Calculated properties

Within r²SCAN, a (10-11)-oriented surface of hexagonal Y5In3 (P6_3/mcm, No. 193) (Y termination above In) is found to have an outer atoms move out from slab middle (Y) of -0.52 Å.

Within r²SCAN, a (1 1 1)-oriented surface of orthorhombic Y2CuO4 (Cmce, No. 64) (half a plane of O termination above 2 Y) is found to have an outer atoms move out from slab middle (O) of -0.19 Å.

Within r²SCAN, a (0001)-oriented surface of trigonal Sr3ZnTa2O9 (P-3m1, No. 164) (half a plane of Zn termination above Sr) is found to have an outer atoms move out from slab middle (Zn) of -0.63 Å.

Within r²SCAN, a (10-10)-oriented surface of NiAs-type PdSb (Sb termination above 2 Pd) is found to have an outer atoms move out from slab middle (Sb) of -0.15 Å.

A (1 0 0)-oriented surface of orthorhombic In2AlN3 (Cmc2_1, No. 36) (In termination above N) was studied in r²SCAN, where its outer atoms move out from slab middle (In) equals -0.15 Å.

Within r²SCAN, a (11-26)-oriented surface of rhombohedral Cr2Se3 (3 Se termination above Cr) is found to have an outer atoms move out from slab middle (Se) of 0.01 Å.

Within r²SCAN, a (1 0 1)-oriented surface of tetragonal BaFe2As2 (I4/mmm, No. 139) (half a plane of Ba termination above Fe) is found to have an outer atoms move out from slab middle (Ba) of -0.25 Å.

A (1 0 1)-oriented surface of tetragonal LiSrN (P4_2/mmc, No. 131) (half a plane of Li termination above Sr) was studied in r²SCAN, where its outer atoms move out from slab middle (Li) equals -0.41 Å.